Simulation summary

Sr4PBiO (space group I4mm); GGA-PBEsol (remark: without LO-TO splitting); maximum zone-center phonon frequency (no LO-TO splitting) 317 1/cm
B2NP (space group P-4m2); TASK; conduction-band effective mass 0.29 m0
Al4Cd3ZnMg4 (space group P-43m); HSE06 hybrid DFT; mean atomic volume 22.0 Å3/atom
Ca2Pb (dicalcium plumbide) (space group Fm-3m); r2SCAN meta-GGA; ρ 4.368 g/cc; average nearest-neighbor distance 3.286 Å; a 7.589 Å; Pb-site bond length averaged over the 8 nearest neighbours 3.286 Å